{"formula": "pre-reaction adduct in the vapor-phase ligand substitution TiCl4 + SiH3N(CH3)2 → Ti(N(CH3)2)Cl3 + SiH3Cl", "case": "multiplicity: singlet", "xc": "r²SCAN-D4//ωB97X-D3(BJ)", "remark": "not checked against measurements", "298 K enthalpy referenced to the isolated reactants [kJ mol⁻¹]": -38.1}
{"formula": "intermediate local minimum on the gas-phase silylation path from PtCl2(CO)2 + SiH4 to Pt(SiH3)Cl(CO)2 + HCl", "case": "singlet, Pt–Cl not yet broken, Pt–Si already formed, no other reacting bond present", "xc": "PBE0-D3(BJ)//ωB97X-D3(BJ)", "remark": "not checked against measurements", "298 K enthalpy referenced to the isolated reactants [kJ mol⁻¹]": 43.9}
{"formula": "reactant complex of the gas-phase reaction Ru(EtCp)(dmpd) + Si(OH)(NH2)3 → Ru(OSi(NH2)3)(dmpd) + EtCpH", "case": "singlet; second reactant: a molecular model of a silanol on nitride; surface modeled: silicon nitride; EtCpH: 1-ethylcyclopentadiene, dmpd: 2,4-dimethylpentadienyl", "xc": "r²SCAN-D4//ωB97X-D3(BJ)", "remark": "not checked against measurements", "298 K enthalpy referenced to the isolated reactants [kJ mol⁻¹]": -34.2}
{"formula": "reactant adduct of the vapor-phase abstraction step TiBr4 + SiCl3 → TiBr3 + SiBrCl3", "case": "multiplicity = 2", "xc": "PW6B95-D3(BJ)//ωB97X-D3(BJ)", "remark": "not checked against measurements", "298 K enthalpy referenced to the isolated reactants [kJ mol⁻¹]": -34.1}
{"formula": "the reactant complex of the gas-phase abstraction Mo(PhEt)2 + OH → Mo(cyclo[C(CHCH3)CHCHCHCHCH])(PhEt) + H2O", "case": "doublet; PhEt: ethylbenzene", "xc": "r²SCAN-D4//ωB97X-D3(BJ)", "remark": "not checked against measurements", "298 K enthalpy referenced to the isolated reactants [kJ mol⁻¹]": -110.0}
{"formula": "pre-reaction complex of the gas-phase oxidative addition Co(CO)2(NO) + Si2H6 → Co(SiH3)2(CO)2(NO)", "case": "multiplicity: singlet", "xc": "PW6B95-D3(BJ)//ωB97X-D3(BJ)", "remark": "not checked against measurements; spin-contaminated", "298 K enthalpy referenced to the isolated reactants [kJ mol⁻¹]": -60.6}
{"formula": "reactant complex of the gas-phase protolysis Pt(CH3)2(cod) + HCOOH → Pt(HCOO)(CH3)(cod) + CH4", "case": "singlet; cod: 1,5-cyclooctadiene", "xc": "ωB97M-V//ωB97X-D3(BJ)", "remark": "not checked against measurements", "298 K enthalpy referenced to the isolated reactants [kJ mol⁻¹]": -35.8}
{"formula": "gas-phase adduct of RhCl3 with HCOOH preceding protonolysis to Rh(HCOO)Cl2 and HCl", "case": "multiplicity: singlet", "xc": "PBE0-D3(BJ)//ωB97X-D3(BJ)", "remark": "not checked against measurements; a ground state's spin is unsure", "298 K enthalpy referenced to the isolated reactants [kJ mol⁻¹]": -107.9}
{"formula": "gas-phase association complex of Al(CH3)3 and Si(OCH3)(OSiH3)3 preceding formation of Al(OSi(OSiH3)3)(CH3)2 with loss of C2H6", "case": "singlet; second reactant: a molecular model of a methoxy group; surface modeled: silica", "xc": "PBE0-D3(BJ)//ωB97X-D3(BJ)", "remark": "not checked against measurements", "298 K enthalpy referenced to the isolated reactants [kJ mol⁻¹]": -75.0}
{"formula": "the reactant complex of the gas-phase reaction Si(OCH3)3(CH2CH2CH3) + SiH(OSiH3)3 → Si(OCH3)2(CH2CH2CH3)(Si(OSiH3)3) + CH3OH", "case": "singlet; second reactant: a molecular model of a hydride; surface modeled: silica", "xc": "PW6B95-D3(BJ)//ωB97X-D3(BJ)", "remark": "not checked against measurements", "298 K enthalpy referenced to the isolated reactants [kJ mol⁻¹]": -36.6}
{"formula": "reactant complex (RC) for TiBr4 + CH3CH(CH3)OH → Ti(CH3CH(CH3)O)Br3 + HBr (protolysis, gas phase)", "case": "multiplicity: singlet", "xc": "ωB97M-V//ωB97X-D3(BJ)", "remark": "not checked against measurements", "298 K enthalpy referenced to the isolated reactants [kJ mol⁻¹]": -54.1}
{"formula": "post-reactive complex for InCl3 + SiH4 → In(SiH3)Cl2 + HCl (silylation, gas phase)", "case": "multiplicity: singlet", "xc": "PBE0-D3(BJ)//ωB97X-D3(BJ)", "remark": "not checked against measurements", "298 K enthalpy referenced to the isolated reactants [kJ mol⁻¹]": 16.2}
{"formula": "the reactant complex of the gas-phase ligand exchange Al(CH3)2Cl + AlI3 → Al(CH3)2I + AlClI2", "case": "singlet", "xc": "PW6B95-D3(BJ)//ωB97X-D3(BJ)", "remark": "not checked against measurements", "298 K enthalpy referenced to the isolated reactants [kJ mol⁻¹]": -93.2}
{"formula": "reactant complex of the gas-phase protolysis Ir(C2H4)2Cp + HCl → Ir(C2H4)2Cl + CpH", "case": "multiplicity: singlet", "xc": "r²SCAN-D4//ωB97X-D3(BJ)", "remark": "not checked against measurements", "298 K enthalpy referenced to the isolated reactants [kJ mol⁻¹]": -33.7}
{"formula": "intermediate local minimum on the gas-phase silylation path from RhCl(CO)2 + SiH4 to Rh(SiH3)(CO)2 + HCl", "case": "singlet, whose only reacting bonds are the old Rh-Cl and the new Rh-Si, off the path", "xc": "PBE0-D3(BJ)//ωB97X-D3(BJ)", "remark": "not checked against measurements", "298 K enthalpy referenced to the isolated reactants [kJ mol⁻¹]": -79.0}
{"formula": "the reactant complex of the gas-phase reaction Al(CH3CH(CH3)O)(CH3)2 + Si(OOH)(OSiH3)3 → Al(OOSi(OSiH3)3)(CH3CH(CH3)O)(CH3) + CH4", "case": "singlet; second reactant: a molecular model of a hydroperoxide; surface modeled: silica", "xc": "r²SCAN-D4//ωB97X-D3(BJ)", "remark": "not checked against measurements", "298 K enthalpy referenced to the isolated reactants [kJ mol⁻¹]": -94.5}
{"formula": "the reactant complex of the gas-phase abstraction Ir(MeCp)(cod) + OH → Ir(cyclo[CH2CH2CHCHCH2CHCHCH])(MeCp) + H2O", "case": "doublet; cod: 1,5-cyclooctadiene", "xc": "PBE0-D3(BJ)//ωB97X-D3(BJ)", "remark": "not checked against measurements", "298 K enthalpy referenced to the isolated reactants [kJ mol⁻¹]": -62.8}
{"formula": "reactant complex of the gas-phase reaction Mo(MeCp)(CO)(NO) + HOSiH2OSiH2OH → MoH(OSiH2OSiH2OH)(MeCp)(CO)(NO)", "case": "singlet; second reactant: a molecular model of a pair of neighbouring silanols; surface modeled: silica", "xc": "PBE0-D3(BJ)//ωB97X-D3(BJ)", "remark": "not checked against measurements", "298 K enthalpy referenced to the isolated reactants [kJ mol⁻¹]": -180.0}
{"formula": "product complex that precedes separation into MoO(OSiH2OSiH2OH)F3 and HF in the vapor-phase MoOF4 + HOSiH2OSiH2OH reaction", "case": "singlet; second reactant: a molecular model of a pair of neighbouring silanols; surface modeled: silica", "xc": "PBE0-D3(BJ)//ωB97X-D3(BJ)", "remark": "not checked against measurements", "298 K enthalpy referenced to the isolated reactants [kJ mol⁻¹]": -82.4}
{"formula": "intermediate of the gas-phase ligand exchange Ir(acac)(cod) + AlH3 → IrH(cod) + AlH2(acac)", "case": "singlet, with both the old and the new bonds; acac: acetylacetonate, cod: 1,5-cyclooctadiene", "xc": "PBE0-D3(BJ)//ωB97X-D3(BJ)", "remark": "not checked against measurements", "298 K enthalpy referenced to the isolated reactants [kJ mol⁻¹]": -174.4}
{"formula": "NiCl2···H pre-reaction complex for gas-phase abstraction leading to NiCl + HCl", "case": "multiplicity = 2", "xc": "PW6B95-D3(BJ)//ωB97X-D3(BJ)", "remark": "not checked against measurements", "298 K enthalpy referenced to the isolated reactants [kJ mol⁻¹]": -137.6}
{"formula": "post-reactive complex for Rh(CH2CHCH2)(CO)2 + SiH4 → Rh(SiH3)(CO)2 + CH3CHCH2 (silylation, gas phase)", "case": "multiplicity: singlet", "xc": "ωB97M-V//ωB97X-D3(BJ)", "remark": "not checked against measurements", "298 K enthalpy referenced to the isolated reactants [kJ mol⁻¹]": -42.9}
{"formula": "intermediate of the gas-phase ligand exchange ScCp2Cl + BH3 → ScHCp2 + BH2Cl", "case": "singlet state, old and new bonds both present", "xc": "r²SCAN-D4//ωB97X-D3(BJ)", "remark": "not checked against measurements", "298 K enthalpy referenced to the isolated reactants [kJ mol⁻¹]": -117.1}
{"formula": "product adduct in the gas-phase ligand-exchange reaction of NbI5 with AlH(CH3)2 to give NbHI4 and Al(CH3)2I", "case": "multiplicity: singlet", "xc": "PW6B95-D3(BJ)//ωB97X-D3(BJ)", "remark": "not checked against measurements", "298 K enthalpy referenced to the isolated reactants [kJ mol⁻¹]": -141.2}
{"formula": "the reactant complex of the gas-phase ligand exchange TaI5 + BH3 → TaHI4 + BH2I", "case": "singlet", "xc": "PW6B95-D3(BJ)//ωB97X-D3(BJ)", "remark": "not checked against measurements", "298 K enthalpy referenced to the isolated reactants [kJ mol⁻¹]": -35.3}
{"formula": "the reactant complex of the gas-phase oxidative addition RhCl3 + HCl → RhHCl4", "case": "singlet", "xc": "ωB97M-V//ωB97X-D3(BJ)", "remark": "not checked against measurements; a ground state's spin is unsure", "298 K enthalpy referenced to the isolated reactants [kJ mol⁻¹]": -49.1}
{"formula": "product complex of the gas-phase ligand exchange MoO2Cl2 + Al(N(CH3)2)3 → MoO2(N(CH3)2)Cl + Al(N(CH3)2)2Cl", "case": "multiplicity: singlet", "xc": "PW6B95-D3(BJ)//ωB97X-D3(BJ)", "remark": "not checked against measurements", "298 K enthalpy referenced to the isolated reactants [kJ mol⁻¹]": -222.5}
{"formula": "intermediate in the gas-phase ligand-exchange reaction Ga(C2H5)3 + BH3 → GaH(C2H5)2 + BH2CH2CH3", "case": "singlet state, old and new bonds both present", "xc": "r²SCAN-D4//ωB97X-D3(BJ)", "remark": "not checked against measurements", "298 K enthalpy referenced to the isolated reactants [kJ mol⁻¹]": -133.5}
{"formula": "the product complex of the gas-phase ligand exchange Hf(N(CH3)2)4 + AlH3 → HfH(N(CH3)2)3 + AlH2(N(CH3)2)", "case": "singlet", "xc": "r²SCAN-D4//ωB97X-D3(BJ)", "remark": "not checked against measurements", "298 K enthalpy referenced to the isolated reactants [kJ mol⁻¹]": -172.6}
{"formula": "prereaction complex for the ligand exchange MoCl4(g) + Zn(C2H5)2(g) → Mo(C2H5)Cl3(g) + Zn(C2H5)Cl(g)", "case": "spin triplet", "xc": "r²SCAN-D4//ωB97X-D3(BJ)", "remark": "not checked against measurements", "298 K enthalpy referenced to the isolated reactants [kJ mol⁻¹]": -32.7}
{"formula": "reactant complex of the gas-phase reaction Ru(EtCp)(dmpd) + Si(OH)4 → Ru(OSi(OH)3)(dmpd) + EtCpH", "case": "singlet; second reactant: a molecular model of a silanol, in a model with no Si-H; surface modeled: silica; EtCpH: 1-ethylcyclopentadiene, dmpd: 2,4-dimethylpentadienyl", "xc": "r²SCAN-D4//ωB97X-D3(BJ)", "remark": "not checked against measurements", "298 K enthalpy referenced to the isolated reactants [kJ mol⁻¹]": -38.1}
{"formula": "the product complex of the gas-phase ligand exchange NbI5 + AlH3 → NbHI4 + AlH2I", "case": "singlet", "xc": "PBE0-D3(BJ)//ωB97X-D3(BJ)", "remark": "not checked against measurements", "298 K enthalpy referenced to the isolated reactants [kJ mol⁻¹]": -189.4}